First-principles data

1. monoclinic BaAg2SnSe2S2 (#5): r²SCAN+rVV10 and r²SCAN strongest infrared line wavenumber 227 cm^-1, IR intensity of the most intense mode 374 km/mol, total IR intensity 1597 km/mol, highest infrared-active longitudinal optical mode frequency 365 cm^-1
2. stibnite Sb2S3 (#62): r²SCAN + spin-orbit coupling intrinsic electrical conductivity divided by the relaxation time at 900 K 0.0017 ×10¹⁸ per Ω m s
3. monoclinic Ag3P11 (#8), temperature: 300 K: r²SCAN lattice thermal conductivity along the a axis within a single 100 nm grain 1.4 W m-1 K-1, b-axis κph within one 100 nm crystallite 1.1 W m-1 K-1, phonon thermal conductivity in the c direction inside one 100 nm grain 0.92 W m-1 K-1
4. monoclinic K2Zn3(SeO3)4 (#15): r²SCAN specific heat at constant volume at 298 K 0.526 kJ/(kg K)